Simulation summary

tetragonal SnGaCu2La (100) surface (space group P4/nmm, No. 129), 10.9 Å thick film by HSE06 → theoretical band gap Eg 0.00 eV
HfSTe (space group P3m1) by r2SCAN (remark: doubtful: the gap is so narrow that the bands may be crossed or inverted) → theoretical band gap Eg 0.08 eV
monoclinic PdMnO4 (space group C2/m, No. 12), two-dimensional structure, 2L by HISS (remark: not the ground state) → theoretical band gap Eg 3.67 eV
orthorhombic ZnCd2S2Te (010) surface (space group Imm2, No. 44), 4.2 Å thick film by SG4 → theoretical band gap Eg 1.42 eV